Computed values

Crystal  Symmetry  Case  Functional  Result
Hf3Pd4Bi2Sb2  Fmm2, no. 42  V_{Sb}[0] center, relative to the pure elements, supercell of 33 atoms  PET-MAD-S 1.6 (machine-learned potential)  defect formation energy 3.66 eV
TaCo5  Cmmm  -  r2SCAN+rVV10  density of states within about 0.2 eV of the Fermi level 0.623 states/eV per atom; spin polarisation near the Fermi level -62.66 %; largest spin moment on one atom 1.743 μB